crystal & space group & theory & remark & highest Γ-point phonon frequency [cm^-1] \\
\hline
Ga$_3$AlN$_2$P$_2$ & P3m1 & PBEsol & without LO-TO splitting & 666 \\